Formula, System, Theory, Remark, Result
hexagonal BN, "Mg dopant on a B site next to the N vacancy, lattice parameters fixed at measured values, defect charge +1, total spin 1/2, approximate point group Cs", DD-PBE0 on HSE06 geometries, -, total net spin on boron atoms 0.03 electrons; total net spin on magnesium atoms 0.00 electrons; total net spin on nitrogen atoms 0.97 electrons
substitutional Ga on the Al site near the interface of Al2O3 on Al0.25Ga0.75N(0001), "1.2 Å into the amorphous Al2O3 from interface 2, the N face, (000-1), of Al0.25Ga0.75N against Al2O3, at a site bonded to 1 N + 4 O, Fermi level at the VBM of Al0.25Ga0.75N, against α-Ga and fcc Al", DFT (r2SCAN), one site in one model; not checked against measurements, E^f (q = +1) 2.94 eV; E^f (q = 0) 2.70 eV
a free-standing (001) film of 6 cation layers cut from antipolar orthorhombic (Pbca) ZrO2, "indexed on a 10.1 × 5.3 × 5.1 Å cell, bare, doped with 1 Sr for Zr and 1 O vacancy per 53 Å² cell, dopants in the outermost cation layer", r²SCAN+rVV10, not checked against measurements; the k-mesh can miss a band edge, vacuum level on the side nearer the dopants minus the valence band edge energy 6.37 eV; ionisation energy of the far face 6.97 eV; electron affinity Eea of the film face nearer the dopant atoms 2.50 eV; EEA at the face opposite the dopant side 3.10 eV; calculated bandgap (counting any surface states) 3.9 eV
SiH2Cl2 adsorbed on Si-terminated tetragonal WSi2(112) precovered with 6.4 Br per nm², 1.24 nm² cell, rev-vdW-DF2, the surface itself rearranges; an adsorbed state may be short-lived; the layer has a lower arrangement that the search missed, net QTAIM charge on the adsorbate -0.02 e; adsorbate-induced work function change 0.20 eV; highest unscaled harmonic adsorbate frequency ω_max 2223 cm^-1